DFT results

When Al$_7$AsSb$_6$ (I-4m2) is calculated with r²SCAN, the calculated direct gap E$_g$,dir is 1.283 eV.

When the sodium tantalum iodide NaTaI6 (C2/m) is calculated with HSE06+D3, the calculated direct gap E$_g$,dir is 1.889 eV.

We ran HSE on Sn$_2$Pb$_3$S$_3$Te$_2$ (R3m) and found that its calculated direct gap E$_g$,dir is 0.462 eV.

We ran r2SCAN+rVV10 on PbSnSeTe (R3m) and found that its calculated direct gap E$_g$,dir is 0.296 eV.

We ran GW (G₀W₀@r2SCAN) on Cd$_4$Hg$_2$S$_3$Se$_3$ (P3m1) (ε$_{biax}$ = +0.8% in the (0001) plane) and found that its calculated direct gap E$_g$,dir is 0.784 eV.

When SrCaPb (Pnma) (+1.2% shear strain between [010] and [001]) is calculated with HSE, the calculated direct gap E$_g$,dir is 0.660 eV.

When a sheet of Ge2SeTe (+0.75% biaxial strain in its plane) is calculated with N12-SX (remark: doubtful: it relaxed to a cell whose proportions differ from the given one's by over 8%), the calculated direct gap E$_g$,dir is 1.358 eV, the strain energy E$_s$ is 0.516 meV/atom and the mean in-plane stress (σ$_{xx}$ + σ$_{yy}$)/2 (negative in compression) is 0.338 N/m.

When Br3F (Cmc21) is calculated with optPBE-vdW, the calculated direct gap E$_g$,dir is 1.486 eV.

When monoclinic SrC$_2$ is calculated with HSE, the calculated direct gap E$_g$,dir is 3.828 eV.

When AgNCO (P21/m) is calculated with GW (G₀W₀@PBE), the calculated direct gap E$_g$,dir is 5.026 eV.

We ran HSE on CoRbO$_2$ (P6$_3$/mmc) and found that its calculated direct gap E$_g$,dir is 4.052 eV and its directionally averaged hole effective mass (harmonic mean) is 2.324 m₀.

When AlSiO$_3$ (P-31m) (+1.5% (0001) biaxial strain, out-of-plane dimension fixed) is calculated with QSGW, the calculated direct gap E$_g$,dir is 9.082 eV.

When Cd$_2$SeO (P-4m2) is calculated with HSE, the calculated direct gap E$_g$,dir is 0.865 eV, the modulus of rigidity (Hill average) is 17.22 GPa, the Young's modulus E in the Hill approximation is 47.71 GPa, the single-crystal elastic constant C11 is 112.8 GPa, the single-crystal elastic constant C12 is 65.95 GPa and the single-crystal elastic constant C13 is 62.03 GPa.

When C$_6$H$_4$BrNO$_3$ (P2$_1$/c) (external pressure of 3 GPa) is calculated with rVV10, the calculated direct gap E$_g$,dir is 1.199 eV.

When Sn$_3$GeO$_8$ (C222) is calculated with SG4, the calculated direct gap E$_g$,dir is 1.414 eV.

We ran HSE06+D3 on SnSr$_2$I$_6$ (R-3m) and found that its calculated direct gap E$_g$,dir is 2.864 eV.